First-principles data

triclinic GaS2 in P-1, no. 2 by LDA (remark: doubtful: it relaxed to a cell whose proportions differ from the given one's by over 8%) => cell volume per atom 21 Å^3/atom
orthorhombic LaMnCuP2 in F222, no. 22 by MACE-MPA-0 (machine-learned potential) => isotropic shear modulus μ (Hill approximation) 41.61 GPa, polycrystalline Young's modulus (Hill) 106.6 GPa, ν_H 0.281, longitudinal sound velocity v_l (polycrystalline) 4.630 km s⁻¹, transverse elastic wave velocity in the polycrystal 2.557 km s⁻¹, Debye temperature from elastic wave velocities 332.1 K
tetragonal Hf4MoWPb2 in P4/mmm, no. 123, (100)-plane biaxial strain: +1% by WC => density of states N(E) averaged over approximately E_F ± 0.2 eV 0.521 states/eV per atom
NbWTe5 in P21/m by r²SCAN+rVV10 => density of states N(E) averaged over approximately E_F ± 0.4 eV 0.370 states/eV per atom
Cd2Zn2SeTe3 in P3m1 by LDA (remark: doubtful: the gap is so narrow that the bands may be crossed or inverted) => calculated electronic band gap 0.0 eV
trigonal TiVS4 in P-3m1, no. 164 by r²SCAN+D3(BJ)-ATM => total magnetic moment per atom 0.2 μB/atom
cubic PtNiAl2 in Pm-3m, no. 221 by HSE06 => density of states N(E) averaged over approximately E_F ± 0.4 eV 0.281 states/eV per atom
wurtzite-derived Zn2PN3, (001)-plane biaxial strain: +1% by r2SCAN => cell volume per atom 11 Å^3/atom
crystalline borazine (BNH2), at p = 2 GPa by r²SCAN+D4 => hole conductivity effective mass (directional harmonic mean) 6.341 m0
trigonal NbVInC in P-3m1, no. 164 by HSE06 => cell volume per atom 14 Å^3/atom
chalcopyrite ZnSiP2 in I-42d, -2.4% biaxial strain in the (110) plane, other dimensions held by PBEsol => hole conductivity effective mass (directional harmonic mean) 0.269 m0, energy relative to the unstrained structure 16.07 meV/atom, average in-plane stress (σ_xx + σ_yy)/2 (tensile > 0) -6.019 GPa; vs lab value: unstrained ZnSiP2 (I-42d): hole mass = 0.4 m_e
hexagonal Zr2PbP in P6_3/mmc, no. 194, (10-10)-plane biaxial strain: -1% by PET-MAD-S 1.6 (machine-learned potential) => cell volume per atom 22 Å^3/atom
trigonal CuAuBiSn2 in P3m1, no. 156 by AM05 => density of states N(E) averaged over approximately E_F ± 0.2 eV 0.448 states/eV per atom
orthorhombic MgCu2SiSe4 in Pmn2_1, no. 31, -0.5% uniaxial strain parallel to [010] by PBEsol => hole conductivity effective mass (directional harmonic mean) 0.379 m0, energy relative to the unstrained structure 0.116 meV/atom, uniaxial stress (+ tensile, − compressive) -0.317 GPa
tetragonal Ir2Ni2GeSi in P4mm, no. 99 by LDA => calculated electronic band gap 0.0 eV
monoclinic Hf3Ta4N7 in C2/m, no. 12 by r2SCAN => cell volume per atom 11 Å^3/atom
cubic MgLa3Ru in Pm-3m, no. 221, (001) biaxial strain, ε_∥ = +1%, ε_⊥ = 0 by HSE06 => density of states N(E) averaged over approximately E_F ± 0.2 eV 0.595 states/eV per atom
HgCN2 in P21/c, at 4 GPa by optB88-vdW (remark: doubtful) => electron effective mass m* 0.55 m0
TiNi2Al in P4/mmm by PET-OMat-S (machine-learned potential) => formation energy per atom -0.5 eV atom⁻¹
orthorhombic WS3 in Pbcn, no. 60, at p = 1.5 GPa by TM => electron effective mass m* 0.36 m0
trigonal W2RuCo2Si4 in P3m1, no. 156 by r2SCAN => cell volume per atom 14 Å^3/atom
tetragonal Rb2CoF4 in I4/mmm, no. 139 by PBEsol => total magnetic moment per atom 0.4 μB/atom
TaNbPd6 in P-6m2, +1% biaxial strain in the (11-20) plane by PET-MAD-S 1.6 (machine-learned potential) => cell volume per atom 15 Å^3/atom
orthorhombic SrCaZnP2 in Cmc2_1, no. 36 by PET-OMat-S+D3(BJ) (machine-learned potential) => isotropic shear modulus μ (Hill approximation) 35.96 GPa, polycrystalline Young's modulus (Hill) 88.27 GPa, ν_H 0.227, longitudinal sound velocity v_l (polycrystalline) 5.204 km s⁻¹, transverse elastic wave velocity in the polycrystal 3.091 km s⁻¹, Debye temperature from elastic wave velocities 360.9 K